DFT results

initially bare GaN(10-10), after replacing 3.0 N per nm² by 3 F each, 0.99 nm² cell by r2SCAN+rVV10 => mean Bader charge before the modification (surface Ga bonded to 1 F of the added atoms) 1.64 e, mean Bader charge after the modification (surface Ga bonded to 1 F of the added atoms) 1.75 e, mean length of the intact back bonds to N before the modification (surface Ga bonded to 1 F of the added atoms) 1.924 Å, mean length of the intact back bonds to N after the modification (surface Ga bonded to 1 F of the added atoms) 1.921 Å
reconstructed hydroxylated tetragonal SrTiO₃(001) with SrO termination, μ2-OH bridging two Sr plus lattice OH, after substitution of 5.0 OH/nm² by F, 1.21 nm² cell by r2SCAN+rVV10 => mean Bader charge before the modification (surface Sr bonded to 1 F of the added atoms) 1.63 e, mean Bader charge after the modification (surface Sr bonded to 1 F of the added atoms) 1.65 e, mean length of the intact back bonds to O before the modification (surface Sr bonded to 1 F of the added atoms) 2.613 Å, mean length of the intact back bonds to O after the modification (surface Sr bonded to 1 F of the added atoms) 2.636 Å
rearranged clean β-Si₃N₄(0001) + 12.0 H(ads) per nm², 1.50 nm² cell by r2SCAN+rVV10 (remark: a rebuilt layer, which a real surface needn't reach) => mean Bader charge before the modification (surface N bonded to 1 H of the added atoms) -2.34 e, mean Bader charge after the modification (surface N bonded to 1 H of the added atoms) -1.99 e, mean length of the intact back bonds to Si before the modification (surface N bonded to 1 H of the added atoms) 1.745 Å, mean length of the intact back bonds to Si after the modification (surface N bonded to 1 H of the added atoms) 1.716 Å
initially bare NbN(100), after replacing 10.3 N per nm² by O, 0.78 nm² cell by r2SCAN+rVV10 (remark: a rebuilt layer, which a real surface needn't reach) => mean Bader charge before the modification (lifted surface Nb bonded to 4 O of the added atoms) 1.81 e, mean Bader charge after the modification (lifted surface Nb bonded to 4 O of the added atoms) 2.02 e
4H-SiC(11-20) dosed from the pristine state to 14.9 adsorbed HCl per nm², 1.07 nm² cell by r2SCAN+rVV10 (remark: a rebuilt layer, which a real surface needn't reach) => mean Bader charge before the modification (surface Si bonded to 1 Cl of the added atoms) 2.79 e, mean Bader charge after the modification (surface Si bonded to 1 Cl of the added atoms) 2.93 e, mean length of the intact back bonds to C before the modification (surface Si bonded to 1 Cl of the added atoms) 1.827 Å, mean length of the intact back bonds to C after the modification (surface Si bonded to 1 Cl of the added atoms) 1.863 Å
Ge(100)-p(2×2) + 6.3 I/nm², adsorbed on the bare buckled-dimer surface, 1.28 nm² cell by r2SCAN+rVV10 => mean Bader charge before the modification (surface Ge bonded to 1 I of the added atoms) 0.07 e, mean Bader charge after the modification (surface Ge bonded to 1 I of the added atoms) 0.27 e, mean length of the intact back bonds to Ge before the modification (surface Ge bonded to 1 I of the added atoms) 2.500 Å, mean length of the intact back bonds to Ge after the modification (surface Ge bonded to 1 I of the added atoms) 2.474 Å
initially bare anatase TiO2(001), after replacing 7.0 O per nm² by 2 Cl each, 1.28 nm² cell by r2SCAN+rVV10 (remark: a rebuilt layer, which a real surface needn't reach; the starting surface has a lower form) => mean Bader charge before the modification (lifted surface Ti bonded to 3 Cl of the added atoms) 2.29 e, mean Bader charge after the modification (lifted surface Ti bonded to 3 Cl of the added atoms) 2.10 e, mean length of the intact back bonds to O before the modification (lifted surface Ti bonded to 3 Cl of the added atoms) 2.194 Å, mean length of the intact back bonds to O after the modification (lifted surface Ti bonded to 3 Cl of the added atoms) 1.784 Å
S/CoSi₂(111) (Si-Co-Si trilayer termination) at 16.4 S nm⁻², from the clean surface, 1.10 nm² cell by r2SCAN+rVV10 (remark: a rebuilt layer, which a real surface needn't reach) => mean Bader charge before the modification (surface Co bonded to 1 S of the added atoms) -1.02 e, mean Bader charge after the modification (surface Co bonded to 1 S of the added atoms) -0.67 e, mean length of the intact back bonds to Si before the modification (surface Co bonded to 1 S of the added atoms) 2.291 Å, mean length of the intact back bonds to Si after the modification (surface Co bonded to 1 S of the added atoms) 2.299 Å